DFT results

Crystal & Space group & Method & Result & observed \\
\hline
cubic perovskite CdTiO$_3$ & - & r2SCAN meta-GGA & E$_{form}$ -2.4 eV per atom & CdTiO3 (α): formation enthalpy -294.42 kcal/mol (298 K) \\
TiIrGe & #187 & DFT (PBEsol) & C13 80.80 GPa; C33 366.1 GPa; C44 62.91 GPa; Poisson's ratio (Voigt–Reuss–Hill average) 0.325; polycrystalline longitudinal sound velocity 5.258 km/s; polycrystalline transverse sound velocity 2.679 km/s & - \\